With PBE0, we obtain for PbCd5S6 in R3 a theoretical band gap of 2.49 eV.